crystal, space group, system, theory, remark, ΔE_sub [eV]
TiMo3S7Se, Pm, "Cl substituting for S (site 6 of 7), 1 in 28", r²SCAN+D3(BJ), -, -0.95
Hf4ZrSe6Te4, P3m1, "Sb substituting for Te (site 2 of 4), 1 in 12", HSE06+D3(BJ), doubtful: it includes the strain energy of another functional's geometry, 1.73
Cs3Li3As2, R-3m, "Sn substituting for As, 1 in 8", DFT-r2SCAN, doubtful: it includes the strain energy of another functional's geometry, 2.09
Zn₂Mo₃O₈, "P6₃mc, No. 186", "substitutional Pb on the Zn site (PbZn) (6-fold site), 1 out of 4", DFT-PBEsol, doubtful: this method may have relaxed the cell to another structure than the given one, 0.54
Fe₅Pt₄Ni₄, "P1̄, No. 2", "substitutional Co on the Fe site (CoFe) (next to 4 Fe, 3 Ni and 5 Pt), 1 out of 10", DFT-PBEsol, -, 0.11
Ti₅VC₂N₄, "Cm, No. 8", "substitutional Hf on the Ti site (Hf(Ti)) (site 4 of 5), 1 out of 15", r²SCAN+SOC, doubtful: it includes the strain energy of another functional's geometry, 0.11
Ca₂Au₃Zn₄Sn, "C222, No. 21", "substitutional Ni on the Au site (NiAu) (8-fold site), 1 out of 9", GAM, doubtful: it includes the strain energy of another functional's geometry, 0.36
ZnN₂O₆, "Pa3̄, No. 205", "substitutional As on the N site (AsN), 1 out of 8", MACE-MPA-0 (machine-learned potential), -, -1.30
Nb3NiS6, P6322, "Mn substituting for Ni, 1 in 4", r²SCAN+rVV10, -, -1.29
dicesium plutonium hexachloride (Cs₂PuCl₆), "P3̄m1, No. 164", "substitutional S on the Cl site (SCl), 1 out of 18", DFT-PBEsol, -, 2.25
Ag6SnSb, P4/mmm, "In substituting for Sn, 1 in 4", DFT-PBEsol, doubtful, -0.05
MgLaRu, "P31m, No. 157", "substitutional Au on the Ru site (AuRu) (next to 3 La and 6 Mg), 1 out of 9", DFT-PBEsol, -, -2.27
fergusonite lanthanum niobate, "C2/c, No. 15", "substitutional Pb on the Nb site (PbNb), 1 out of 4", DFT-r2SCAN, doubtful: it includes the strain energy of another functional's geometry, 9.61
AgGa₃As₂Se₂, "P4̄m2, No. 115", "substitutional Pb on the Ga site (PbGa) (next to 2 As and 2 Se), 1 out of 12", BLYP, doubtful: it includes the strain energy of another functional's geometry, 1.09
Sc₆Al₂CN, "I4/mmm, No. 139", "substitutional Zn on the Al site (ZnAl), 1 out of 6", DFT-HSE06, doubtful: it includes the strain energy of another functional's geometry, 0.55
LaCoGa6, P4/mmm, "Al substituting for Ga (next to 2 Co and 3 Ga), 1 in 24", PET-OMAD-S (machine-learned potential), -, -0.23
ordered Sr₀.₅Ca₀.₅Ag, "P4/mmm, No. 123", "substitutional Y on the Sr site (YSr), 1 out of 8", DFT-r2SCAN, -, 0.02
Ni2AuGa, P4/mmm, "Ge substituting for Ga, 1 in 8", PET-OMat-S (machine-learned potential), -, 0.52
rock-salt SnSe, Fm-3m, "Cu substituting for Sn, 1 in 16", optB86b-vdW, doubtful: it includes the strain energy of another functional's geometry, 1.33
MnZn₂WO₆, "R3, No. 146", "substitutional Cd on the Mn site (CdMn), 1 out of 4", DFT-r2SCAN, not the ground state, 1.56
Mn₃Ge, "Pm3̄m, No. 221", "substitutional Pt on the Ge site (PtGe), 1 out of 8", DFT-r2SCAN, doubtful, -0.66
Y₄Zr₃O₁₂, "P1̄, No. 2", "substitutional Ta on the Zr site (TaZr) (site 2 of 2), 1 out of 6", optB88-vdW, doubtful: it includes the strain energy of another functional's geometry, 3.16
Y₂MnIr₄Si₃, "P4̄m2, No. 115", "substitutional La on the Y site (LaY), 1 out of 8", DFT-HSE06, not the ground state; doubtful: the cell isn't fully relaxed, 0.21
EuAg₅, "P6/mmm, No. 191", "substitutional La on the Eu site (LaEu), 1 out of 6", DFT-r2SCAN, -, 0.17
rock-salt barium monoxide, "Fm3̄m, No. 225", "substitutional P on the O site (PO), 1 out of 16", DFT-r2SCAN, -, 5.64
La₂CuAl₆Si₄, "R3̄m, No. 166", "substitutional Ca on the La site (CaLa), 1 out of 8", DFT-PBEsol, -, 0.59
WNi6Ga, P4/mmm, "Al substituting for Ga, 1 in 4", DFT-r2SCAN, -, -0.52
triiron aluminide (Fe₃Al), "P4/mmm, No. 123", "substitutional Mo on the Fe site (MoFe) (next to 4 Al and 10 Fe), 1 out of 24", DFT-PBEsol, -, 0.53
ordered Sc₅Sb₁.₅As₁.₅, "P6̄2m, No. 189", "substitutional Sn on the As site (SnAs), 1 out of 6", vdW-DF3-opt2, doubtful: it includes the strain energy of another functional's geometry, 1.03
Mg₂Sc₂Ir₄B, "I4/mmm, No. 139", "substitutional Sn on the Mg site (SnMg), 1 out of 8", DFT-HSE06, -, 0.59
TaWSe₄, "P6̄m2, No. 187", "substitutional Mo on the W site (MoW), 1 out of 4", r²SCAN+rVV10, -, -0.46
Mn3N2, P4/mmm, "Ge substituting for Mn (5-fold site), 1 in 24", DFT-PBEsol, doubtful: this method may have relaxed the cell to another structure than the given one, 2.43